compound  space group  case  theory  net Bader charge on N in the ground state [e]  N Bader charge variation ΔQ with respect to the perfect lattice [e]
wurtzite aluminium nitride  No. 186  Ga–Zn defect pair (GaAl–ZnAl), charge -1, atom: N with 2 Al at 1.84 Å, 1 Ga at 1.91 Å and 1 Zn at 2.01 Å, 1.9 Å from the defect  r²SCAN  -2.05  0.36